Calculated properties

Calculations on YScNi2Ga2 in P-3m1 with DFT-r2SCAN yield a mean imaginary part of the interband dielectric function from 800 to 2500 nm of 29. Calculations on Ba2Ir2InSn3 in Cm with DFT-r2SCAN yield a V/N of 27 Å³ per atom.